Within r²SCAN, a Nb dopant on a Ti site (site 1 of 5) in Ti₅Ta₃N₄ (titanium tantalum nitride) (space group P4mm) (1 out of 20) is found to have a unit-cell parameter a of 3.067 Å, a cell length c of 16.09 Å, an average distance from the dopant site to its nearest neighbor of 2.311 Å and an atomic volume change ΔΩ/Ω0 of 0.240 %.